DFT results

[r2SCAN+SOC] K₃HgZn₂F₉ [P3̄m1]: valence spin splitting = 0.00 meV, valence spin splitting coefficient α = 0.00 eV Å, conduction spin splitting = 0.00 meV, conduction spin splitting coefficient α = 0.00 eV Å
[r2SCAN+SOC] Pb3I4Br2 [R-3m]: valence spin splitting = 0.00 meV, valence spin splitting coefficient α = 0.00 eV Å, conduction spin splitting = 0.00 meV, conduction spin splitting coefficient α = 0.00 eV Å
[r2SCAN+SOC] Ca₃LaP₂N [Immm]: valence spin splitting = 0.00 meV, valence spin splitting coefficient α = 0.00 eV Å, conduction spin splitting = 0.00 meV, conduction spin splitting coefficient α = 0.00 eV Å
[r2SCAN+SOC] KTl₂Cl₄ [C2/m]: valence spin splitting = 0.00 meV, valence spin splitting coefficient α = 0.00 eV Å, conduction spin splitting = 0.00 meV, conduction spin splitting coefficient α = 0.00 eV Å
[r2SCAN+SOC] KAgZrSeS2 [P21/m]: valence spin splitting = 0.00 meV, valence spin splitting coefficient α = 0.00 eV Å, conduction spin splitting = 0.00 meV, conduction spin splitting coefficient α = 0.00 eV Å
[r2SCAN+SOC] Ca₃AlTi₂Si₃O₁₄F [P1̄]: valence spin splitting = 0.00 meV, valence spin splitting coefficient α = 0.00 eV Å, conduction spin splitting = 0.00 meV, conduction spin splitting coefficient α = 0.00 eV Å
[r2SCAN+SOC] AcH2At [P-3m1]: valence spin splitting = 0.00 meV, valence spin splitting coefficient α = 0.00 eV Å, conduction spin splitting = 0.00 meV, conduction spin splitting coefficient α = 0.00 eV Å
[r2SCAN+SOC] CH3N5OZn [Pbcm]: valence spin splitting = 0.00 meV, valence spin splitting coefficient α = 0.00 eV Å, conduction spin splitting = 0.00 meV, conduction spin splitting coefficient α = 0.00 eV Å